1. a-InGaZnO4 (low density, 5.24 g/cc), O atom (bonded to 2 Ga and 1 Zn; 2.87 Å from the defect) at an O vacancy holding one H (charge -1; as H on metal; the missing O was bonded to 1 Ga and 2 Zn; nearest metals Zn at 1.3 Å, Zn at 1.6 Å, Ga at 1.7 Å, In at 3.1 Å and Zn at 3.5 Å): DFT-r2SCAN (remark: such values missed their lab check; a learned potential made the glass; metals trap two of the electrons, and in HSE06 such forms are almost never as stable as charge +1) ¹⁷O QCC (C_Q) 5.14 MHz, asymmetry ηQ of the quadrupole coupling tensor 0.79